Simulation summary

PBEsol run on Si(100)-(2×1), with one H on each dimer atom, band of the bend of SiH bonded to three Si (4 modes per cell) at the reacting site before the step Si-H* + SiMe3Cl → Si-SiMe3* + HCl, 1.2 nm² cell finished: intensity-weighted mean harmonic frequency = 583 1/cm
PBEsol at r2SCAN's lattice run on alpha-quartz SiO2 (space group P3221), interstitial F next to interstitial H, charge 0, C1 symmetry, local vibrational mode: the highest of 3, mainly a stretch of O-H finished: ω_harm (72-site cell, 1 k-point) = 3381 1/cm